Calculated properties

α-cristobalite SiO2(101) with 4.9 single silanols per nm², etch step (*O)2Si(OH)2 + H2O(g) → (*O)Si(OH)3 + *OH (H2O breaking the Si-O back bond; once the site has reacted with 1 H2O), 1.63 nm² cell by HSE06-D3(BJ)//r2SCAN+rVV10 (remark: r2SCAN+rVV10 missed its lab check on barriers; a higher saddle may lie on the way) => activation energy from the adsorbed state 1.49 eV, transition-state energy relative to the separated reactants 0.76 eV, Ea,rev 0.90 eV